Calculated properties

r²SCAN gives Se3SnTh (P21/m, monoclinic) a formation energy of -1.4 eV per atom. r²SCAN gives Ca5Ir3S12 (P-62m, hexagonal) (uniaxially strained by +0.8% along [1-100]) a density of states within about 0.4 eV of the Fermi level of 0.650 states/eV per atom, an energy relative to the unstrained cell of 0.105 meV/atom and a uniaxial stress, positive in tension of 0.179 GPa. PET-OMAD-S (machine-learned potential) gives N-Nb2O5 (C2/m) (+3% biaxial strain in the (100) plane) an energy relative to the unstrained cell of 18.66 meV/atom and a mean in-plane stress, positive in tension of 7.000 GPa. r2SCAN+rVV10 predicts that Hf3Pd4Si4 (Immm, orthorhombic) has a volume of 16 Å³ per atom. LDA predicts that Nb6Re (R-3) has a calculated band gap of 0.0 eV. r²SCAN predicts that AgSbO (Pnma) has a density of 6.402 g/cm³, a mean distance to the nearest neighbour of 2.083 Å, a lattice constant a of 11.23 Å, a lattice constant b of 4.080 Å, a lattice constant c of 5.563 Å and a mean distance from the O site to its 4 nearest neighbours of 2.262 Å. PBEsol gives N2NbTi (P4/mmm, tetragonal) ((001) plane strained biaxially by +0.8%) a density of states within about 0.2 eV of the Fermi level of 0.460 states/eV per atom, a mean Fermi velocity of 7.972 10⁵ m/s and a mean in-plane stress, positive in tension of 5.753 GPa. HSE06 predicts that In3GaN3Sb (P3m1) (+1.5% uniaxial strain along [0001], other dimensions held) has a density of states within about 0.2 eV of the Fermi level of 0.140 states/eV per atom.